Computed values

Crystal & Case & Functional & Average DOS within approximately ±0.2 eV of the Fermi level [states/eV per atom] \\
\hline
delta-Al$_3$Ni$_2$ & [0001] axis strained uniaxially by -0.8% & PW91 & 0.265 \\